compound & space group & case & method & remark & result \\
\hline
wurtzite ZnO & P6$_3$mc & substitutional B on the Zn site, q = +1, defect density 1×10²⁰ cm⁻³, without phonon-carrier scattering, orientational average & HSE06 (partly with r2SCAN force constants) + T-matrix and Boltzmann transport & the same calculation in r2SCAN missed its lab check on dopants that give free carriers; the defect's scattering is probably a little low & phonon thermal conductivity at 300 K with mean free paths limited to 20 nm by boundary scattering 9.04 W m⁻¹ K⁻¹; phonon thermal conductivity at 300 K with mean free paths limited to 100 nm by boundary scattering 16.9 W m⁻¹ K⁻¹; phonon thermal conductivity at 300 K with mean free paths limited to 1000 nm by boundary scattering 28.4 W m⁻¹ K⁻¹ \\
Ge(100)-(2×1) with the dangling bond of each dimer atom saturated by H & - & band of the Mo-Cl stretch of Cl bonded to Mo (mixed with the skeletal bend at Mo bonded to Cl, Ge and two O; one mode per cell) at the reacting site after the step Ge-H* + MoO2Cl2 → Ge-MoO2Cl* + HCl, cell area 1.3 nm² & rev-vdW-DF2 & the product may have lower forms & bond length averaged over the stretching bonds 2.274 Å \\
Mo(C$_2$H$_4$)F$_5$* → MoF$_5$* + C$_2$H$_4$* on Mo(110) & - & - & optB88-vdW//rev-vdW-DF2 & this method puts whole depositions too far uphill & energy of reaction with all species adsorbed separately -1.34 eV \\
amorphous oxide of In and Ga in the atomic ratio 2:1 & - & In atom (bonded to 6 O; 2.57 Å from the defect) at interstitial H (charge -1; as H on metal; nearest metals In at 1.8 Å, In at 2.2 Å, Ga at 2.3 Å, In at 2.6 Å and Ga at 3.5 Å) & r²SCAN & such values missed their lab check, which had only other elements; a learned potential made the glass; usually not the lowest form at this charge & nuclear quadrupole interaction constant C_Q(¹¹⁵In) -318 MHz; asymmetry parameter of the nuclear quadrupole interaction 0.12 \\
oxygen vacancy in low-density amorphous InGaZnO$_4$ (4.75 g/cm³) & - & number of atoms: 168, sample index: 1 & r2SCAN + transition-state theory & a learned potential made the glass; not checked against measurements & base-10 logarithm of the defect diffusivity in cm²/s at 100 °C, Fermi energy at the conduction band edge, with trapping at charge 0 -21.2; base-10 logarithm of the defect diffusivity in cm²/s at 200 °C, Fermi energy at the conduction band edge, with trapping at charge 0 -17.0; base-10 logarithm of the defect diffusivity in cm²/s at 300 °C, Fermi energy at the conduction band edge, with trapping at charge 0 -14.3; base-10 logarithm of the defect diffusivity in cm²/s at 400 °C, Fermi energy at the conduction band edge, with trapping at charge 0 -12.5 \\
c-Si & - & C-N pair ($\mathrm{C_{i}}$–$\mathrm{N_{i}}$), charge 0, spin 1/2, about Cs symmetry, nucleus: Si with 1 N at 1.74 Å, 1 C at 1.84 Å and 3 Si at 2.32 to 2.50 Å, 1.84 Å from the atom with the most spin, mean of 2 alike & DD-PBE0 on HSE06 geometries & the isotropic part lacks core polarization & isotropic HFCC of ²⁹Si 26.8 MHz; ²⁹Si anisotropic HFCC A$_{aniso}$ (A∥ = A$_{iso}$ + 2A_aniso) -0.61 MHz \\
Ru & P6$_3$/mmc & isolated 1.17 nm thick (10-10) slab, 10 atomic layers thick, both surfaces Ru-terminated and cut 0.78 Å above the subsurface layer, top surface covered by an ordered O overlayer of 8.7 atoms nm⁻² & r²SCAN & magnetic here, unlike the bulk, perhaps spuriously & geometry-optimised interlayer separation (layers 1 and 2 from the top) 0.751 Å; geometry-optimised interlayer separation (layers 2 and 3 from the top) 1.579 Å; geometry-optimised interlayer separation (layers 3 and 4 from the top) 0.740 Å \\
hydroxylated monoclinic HfO$_2$(001) surface (7.6 bridging OH/nm²) & - & surface Hf atom (bonded to 6 O, and to O of the adsorbate; 1.1 Å below the adsorbate-free surface's top heavy atom) beside the adsorbed product of the step O-Hf(NEtMe)3* + H2O → O-Hf(NEtMe)2(OH)* + HNEtMe (earlier: Hf(NEtMe)4 binds at O-H and loses NEtMe as HNEtMe), at a coverage of 0.95/nm² & r2SCAN+rVV10 & the product may have lower forms & Hf-O bond length (min) 2.01 Å; maximum Hf–O bond length 2.31 Å; Hf(surface)-O(adsorbate) bond distance 2.26 Å \\
InP (space group F-43m) doped with 3.1×10²⁰ cm⁻³ Cd occupying 1.56% of the In sublattice & - & periodically arranged neutral impurities, cell dimensions from r2SCAN+rVV10 for the undoped crystal, no spin-orbit interaction & r²SCAN & the same calculation in HSE06 missed its lab check & calculated E$_g$(doped) − E$_g$(undoped), taken between host-like band edges -0.023 eV \\
the gas-phase dissociative electron attachment e⁻ + Te(CF3) → Te⁻ + CF3 & - & - & B2GP-PLYP-D3(BJ)//ωB97X-D3(BJ) & not checked against measurements & thermochemical threshold at 0 K 0.23 eV \\
amorphous SiO$_2$ surface with 1.4 free OH/nm² & - & etch step (*O)3Si(OH) + HF(g) + H2O(g) → (*O)2SiF(OH) + *OH + H2O(g) (HF breaking the Si-O back bond, with H2O as the proton's relay), four-coordinate Si site, Si-O = 1.62/1.63/1.65/1.66 Å in the initial state, 1.66 Å bond dissociates, 1.45 nm² periodic cell & RPBE//r2SCAN+rVV10 & not checked against measurements; one patch of a glass that a learned potential made; one site of one small amorphous model; other bonds change too; the surface is metastable, as it has a lower form & overall reaction energy (isolated reactants to isolated products) -1.26 eV; desorption energy of the gas-phase product 0.28 eV \\
beta-Si$_3$N$_4$ & - & C-O pair ($\mathrm{C_{Si}}$–$\mathrm{O_{N}}$), charge +1, on the N site with 3 Si at 1.73 Å, atom: C with 3 N at 1.38 to 1.40 Å, part of the defect & HSE06 ΔSCF on r2SCAN geometries & such values missed their lab check & C 1s core-level binding energy shift relative to substitutional C on the Si site in charge state 0 0.20 eV \\
a 6-atom Zn cluster on bare α-Al2O3(0001) & - & lowest form found, unreacted with the surface & PBEsol & the same calculation in r2SCAN+rVV10 missed its lab check; the flat form isn't level & island binding energy per atom with respect to well-separated adatoms (> 0 if bound) 0.71 eV; energy cost of splitting off one atom as an isolated adatom 1.46 eV; excess energy per atom relative to the bulk metal 0.58 eV; E$_{bind}$ per atom, free-atom reference (positive = stable) 1.00 eV; dissociation energy into adsorbed 4-atom and 2-atom clusters 1.99 eV; dissociation energy into adsorbed 3-atom and 3-atom clusters 2.31 eV \\
the first transition state in the aqueous cleavage of the Si-N bond of Si(NH2)2F-NHSiH3 (a cluster model of silicon nitride) by water (helped by acetic acid) & - & 3 further explicit waters, etchant at 1 mol/L, associative path; at this point: Si-O forms & B3LYP-D4/C-PCM & - & silicon–nitrogen separation along the bond to the leaving group 1.697 Å; imaginary frequency (absolute value) 126 cm⁻¹; Si-O distance (forming bond) 2.389 Å; forming bond–leaving group bond angle 84 ° \\
Li adatom on a freestanding 2H-MoS$_2$ monolayer & - & - & dielectric-dependent range-separated hybrid r2SCAN & - & lowest-energy charge state for a mid-gap Fermi level 1 e; upper limit of the stable charge-state range 1 e; most negative thermodynamically stable charge 0.00 e \\
amorphous oxide of In and Ga in the atomic ratio 1:2 & - & metal atom (of those within 4 Å) whose 1s level changes most at an O vacancy (charge +2) & LAK ΔSCF on r2SCAN geometries & not checked against measurements; a learned potential made the glass; some sites include a lasting rearrangement of the glass & 1-sigma scatter of the Ga 2p core-electron binding energy shift (ΔCEBE) across 6 sites where the atom concerned is gallium 0.47 eV \\
AuAl & P2$_1$/m & Au self-interstitial, beta = 92° & r2SCAN + transition-state theory with r2SCAN vibrations & this method missed its lab check on diffusion in compounds & log10 of the defect diffusion coefficient D$_d$ in cm²/s at 300 °C across (001) -10.3 \\
SiCl$_2$SiCl$_3$* dissociation into SiCl$_3$* and SiCl$_2$* on the Co/Si-terminated CoSi$_2$(110) surface & - & - & harmonic transition-state theory on r2SCAN+rVV10//rev-vdW-DF2 & the same calculation in rev-vdW-DF2 missed its lab check on barriers & log10 of the rate constant of the forward reaction in s⁻¹ at 200 °C 6.9; log10 of the rate constant of the forward reaction in s⁻¹ at 300 °C 8.0; log10 of the rate constant of the forward reaction in s⁻¹ at 400 °C 8.7; lg(k$_{rev}$/s⁻¹) at 300 °C, site-normalised, unit coverages 2.9 \\
amorphous In-Zn oxide (In:Zn = 1:2) & - & In atom (bonded to 6 O at 2.06 to 2.60 Å), defect-free, quenched sample 1 & LAK on r2SCAN geometries & such values missed their lab check, which had only other elements; a learned potential made the glass & nuclear quadrupole interaction constant C_Q(¹¹⁵In) -300 MHz \\
brookite TiO2 with 2 Gd for Ti and 1 O vacancy in 8 formula units & - & lowest arrangement found, stress-free & LDA & the same calculation in r2SCAN+rVV10 missed its lab check; the brookite cell is partly reconstructed; these methods wrongly put other TiO2 phases below rutile; the brookite cell's phonons weren't tested & energy difference ΔE relative to the rutile structure -199.5 meV per formula unit \\
zinc-blende InAs & F-43m & substitutional Sc on the In site, neutral charge state & HSE06 (partly with r2SCAN force constants) + T-matrix and Boltzmann transport & the same calculation in r2SCAN missed its lab check & lattice thermal conductivity (LTC) with 1 × 10^17 defects/cm^3 at T = 300 K 27.2 W m⁻¹ K⁻¹; κ$_L$ at 300 K with 1 × 10¹⁸ defects/cm³ 27.0 W m⁻¹ K⁻¹; lattice heat conductivity for 1 × 10¹⁹ defects per cubic centimeter at 300 K 25.1 W m⁻¹ K⁻¹; κ$_L$ at 300 K with 1 × 10²⁰ defects/cm³ 17.0 W m⁻¹ K⁻¹; lattice thermal conductivity κ$_L$ (300 K, 1e21 defects/cm³) 7.45 W m⁻¹ K⁻¹ \\
PtSi & Pnma & Si vacancy & RPBE + dilute-defect thermodynamics & not checked against measurements; the crystal distorts easily, so it may depend on the cell & effective energy of formation of the defect at low temperature, stoichiometric crystal 0.29 eV \\
H_i defect in amorphous In-Ga-Zn oxide, cation ratio In:Ga:Zn = 1:3:6 & - & - & DD-PBE0 & a learned potential made the glass; not checked against measurements; some of its traps are shallow in r2SCAN, and may ionise in a larger cell & sample-to-sample standard deviation of the ε(+1/-1) charge transition level, each charge state at its most stable site 0.25 eV \\
polar Pca2₁ HfO$_2$ containing La on 12.5% of cation sites together with compensating O-site vacancies on 3.12% of O sites & - & cell and ions relaxed to zero stress, single Hf$_{28}$La$_4$O$_{62}$ SQS cell & PBEsol & - & ε$_r$^S (static, mean) 25.1; low-frequency dielectric constant along [100], the long axis, at constant strain 23.3; low-frequency dielectric constant along [010], clamped cell 25.6; static dielectric constant along the polar c axis at fixed strain 26.5 \\
BCC Fe asymmetric tilt GB (Σ3, GB planes (110)/(114), tilt axis [1-10]) & - & - & r²SCAN & not checked against measurements & ideal work of cleavage of the bulk crystal on the GB planes 5.09 J m⁻² \\
interstitial N at the metastable form of the coincidence interface of NiAl(110) with N-terminated wurtzite AlN(000-1) & - & one solute atom per 0.93 nm², matched at 8:11 surface cells, rotated by 12.4°, AlN strained by 3.7% and -2.7% & r²SCAN & not checked against measurements; an idealized interface, with no sites tried inside the AlN; the clean interface may be only metastable; the conductor would break within itself first; the fracture surfaces are metastable; includes a transfer of charge that parted faces wouldn't have & interstitial-solute segregation energy to the AlN fracture surface from bulk NiAl (negative for favorable segregation) -1.54 eV \\
polar Pca2₁ HfO$_2$ containing Pb on 9.38% of cation sites together with compensating O-site vacancies on 4.69% of O sites & - & zero stress, single Hf$_{29}$Pb$_3$O$_{61}$ SQS cell, homogeneous polarization switching with polar and spacer layers interchanged & HSE06 on r2SCAN+rVV10 geometries & - & calculated E$_{gap}$ (at the transition state) 4.2 eV \\
GaN in the flat-layer P6_3/mmc-type hexagonal structure (planarity imposed), 4.17% of cation sites occupied by B & - & Ga$_{46}$B$_2$N$_{48}$ SQS supercell, one configuration, coherent with wurtzite (0001) at +1% biaxial strain & LDA & not checked against measurements & unit-cell dimension a 3.158 Å; c-axis lattice parameter 5.001 Å \\
otherwise clean GaP(001)-2×4 with mixed dimers & - & reaction CH3* + H* → CH4(g) (recombinative desorption) at the two atoms of one dimer (Ga-CH3 and P-H), 2.36 nm² cell & rev-vdW-DF2//r2SCAN+rVV10 & not checked against measurements; the surface rearranged as it relaxed & reaction energy ΔE$_r$ to the isolated products 0.06 eV; energy of reaction to the adsorbed products (desorption not included) -0.04 eV; product desorption energy 0.10 eV \\
zinc-blende CdS & - & substitutional Ga on the Cd site, at the chemical-potential limit giving the lowest formation energy, Δμ(Ga) = 0 eV, Δμ(Cd) = -0.06 eV (elemental references) & r2SCAN with HSE06 band edges + a hydrogenic model with r2SCAN's band mass & not checked against measurements & ΔE$_f$(q = 0) with the Fermi energy at the VBM 0.50 eV \\
tetragonal HfO$_2$ (P42/nmc) with cation sites 12.5% occupied by V and 3.12% vacant as charge compensation & - & cell and ions relaxed to zero stress, single Hf$_{27}$V$_4$O$_{64}$ SQS cell & LDA & the same calculation in r2SCAN+rVV10 missed its lab check; the tetragonal cell is distorted, and is tetragonal only on average & ε$_r$^S (static, mean) 28.4; lowest eigenvalue of the clamped static dielectric tensor 20.3; intermediate principal component of the static permittivity tensor (clamped) 29.0; highest principal component of the static clamped-strain permittivity 35.9 \\
gas-phase reaction AlCl2(NC4H8) → AlCl2 + NC4H8 & - & NC4H8: pyrrolidino & ωB97M-V//PBE0-D3(BJ) & not checked against measurements & ΔH$_{diss}$(298 K) of the bond 388.6 kJ mol⁻¹; ΔG$_{rxn}$ at 298 K and 1 bar 334 kJ mol⁻¹; ΔG$_{rxn}$ at 500 K and 1 bar 295 kJ mol⁻¹; ΔG$_{rxn}$ at 700 K and 1 bar 255 kJ mol⁻¹ \\